Task: estimate the HSE06 result for the (101) surface of Ag2GaAlSe4 (I-4) (ending in Se over Ga, from the bulk band edges).
Answer: electron affinity χ 4.36 eV

Task: estimate the r2SCAN result for the hexagonal InCoLa3S7(10-10) surface (P63) (top layer S, then S and La, from the bulk band edges).
Answer: electron affinity χ 4.69 eV

Task: estimate the r2SCAN result for the trigonal ZnSbAsO6(10-13) surface (P-31c) (top layer a half layer of O, then O, As, O, Zn, O, As, O, 2 O and SbO2, from the bulk band edges).
Answer: electron affinity χ 6.04 eV

Q: What does HSE06 give for the (100) surface plane of tolovkite (IrSbS) (top layer SbS, then Ir, from the bulk band edges)?
A: The electron affinity χ is 3.66 eV.

Task: estimate the r2SCAN+U result for the monoclinic MnPO4·H2O(010) surface (C2/c) (top layer 2 O, then 2 H and P, from the bulk band edges).
Answer: electron affinity χ 5.87 eV

Task: estimate the HSE06 result for the tetragonal AlGaSb2(001) surface (I-42d) (top layer a half layer of Sb, then GaAl, from the bulk band edges).
Answer: electron affinity χ 3.65 eV

Q: What does HSE06 give for the cubic AlGa3Sb4(110) surface (P-43m) (top layer Ga2Sb2, then GaAlSb2, from the bulk band edges)?
A: The electron affinity χ is 3.85 eV.

Q: What does HSE06 give for the monoclinic Zn3Te2Se(010) surface (Cc) (top layer Zn2TeSe, then Zn2TeSe, from the bulk band edges)?
A: The electron affinity χ is 3.55 eV.